r²SCAN predicts that MnPtCaSi2 in I-4m2 has a lowest optical phonon at the zone centre (negative if imaginary) of 118.9 cm⁻¹. GGA-PBEsol gives AlNaAsH in P6_3mc (-2% [11-20] uniaxial strain) a lowest optical phonon at the zone centre (negative if imaginary) of 57.77 cm⁻¹, a mean electronic relative permittivity of 6.641 and a long-wavelength refractive index (mean over directions) of 2.577. PET-OMAD-S (machine-learned potential) gives HgZn5Se2Te4 in P3m1 a lowest optical phonon at the zone centre (negative if imaginary) of 20.84 cm⁻¹, a mean lattice thermal conductivity at 300 K of 2.805 W/(m K), a lattice thermal conductivity across the c axis at 300 K of 3.412 W/(m K), a lattice thermal conductivity along the c axis at 300 K of 1.593 W/(m K) and a mean lattice thermal conductivity at 300 K with a single isotope of each element of 2.866 W/(m K). PET-OMat-S (machine-learned potential) gives Mo2CrK3O6 in C2/m (remark: not the ground state; doubtful: it relaxed to a cell whose proportions differ from the given one's by over 8%) a lowest optical phonon at the zone centre (negative if imaginary) of 112.5 cm⁻¹. GGA-PBEsol gives Al3BP4 in P-4m2 a lowest optical phonon at the zone centre (negative if imaginary) of 104.7 cm⁻¹, a mean lattice thermal conductivity at 300 K of 37.14 W/(m K), a lattice thermal conductivity across the c axis at 300 K of 39.03 W/(m K), a lattice thermal conductivity along the c axis at 300 K of 33.36 W/(m K) and a mean lattice thermal conductivity at 300 K with a single isotope of each element of 37.32 W/(m K). GGA-PBEsol predicts that Ta6O in C2/m (at 10 GPa) has a lowest optical phonon at the zone centre (negative if imaginary) of 97.03 cm⁻¹. rev-vdW-DF2 gives PtSnTe3S in P3m1 a lowest optical phonon at the zone centre (negative if imaginary) of 30.93 cm⁻¹. rVV10 predicts that RuNO2F6 in Cmmm (at 3 GPa) (remark: doubtful: it relaxed to a cell whose proportions differ from the given one's by over 8%) has a lowest optical phonon at the zone centre (negative if imaginary) of -36.30 cm⁻¹. GGA-PBEsol predicts that ScLaAs in P4/nmm has a lowest optical phonon at the zone centre (negative if imaginary) of 78.93 cm⁻¹, a resistivity from phonons at 300 K (in the basal plane) of 47.87 μΩ cm, a resistivity from phonons at 300 K (along c) of 103.5 μΩ cm, an electron-phonon coupling constant λ of 0.434 and an electrons' mean free path at 300 K of 2.874 nm. GGA-PBEsol gives GaAl3PAs3 in Cm (-1.5% biaxial strain in the (010) plane, other dimensions held) a lowest optical phonon at the zone centre (negative if imaginary) of 63.43 cm⁻¹, a mean electronic relative permittivity of 9.818 and a long-wavelength refractive index (mean over directions) of 3.133. HSE06+D3(BJ) gives LiSO3F in C2/m (+1.5% biaxial strain in the (001) plane, other dimensions held) a lowest optical phonon at the zone centre (negative if imaginary) of 15.56 cm⁻¹. PET-OMat-S (machine-learned potential) predicts that SnAgPd2 in P4/mmm has a lowest optical phonon at the zone centre (negative if imaginary) of 92.88 cm⁻¹.